DFT results

formula	symmetry	theory	average volume per atom [Å³/atom]
A15 W3Si	#223	MS2	15
Ba2PbZr3O9	#5	DFT (PBEsol)	15